Simulation summary

When Y interstitial in a-TiN (optimized from starting points in the largest free-volume pockets, avg. over sites) is calculated with r2SCAN (remark: a learned potential made the glass), the Bader charge of Y (at the easiest hop's saddle) is 1.81 e, the Bader volume of Y (at the easiest hop's saddle) is 14.4 Å³, the magnetic moment of Y (at the easiest hop's saddle) is 0.0 μB and the distance from Y to its nearest atom (at the easiest hop's saddle) is 2.23 Å.